Task: estimate the harmonic transition-state theory on r²SCAN+rVV10//rev-vdW-DF2 result for the reaction CH3CH2CH3* → CH3CH2CH2* + H* on Mo(110) (remark: the same calculation in rev-vdW-DF2 missed its lab check on barriers).
Answer: log10 k_f(200 °C) in s⁻¹ 5.9, log10 k_f(300 °C) in s⁻¹ 6.9, log10 k_f(400 °C) in s⁻¹ 7.6, log10(k_rev/s⁻¹) at 300 °C, per site at unit coverages -0.7 and log10 of the reaction probability per gas-surface collision at 300 °C -4.4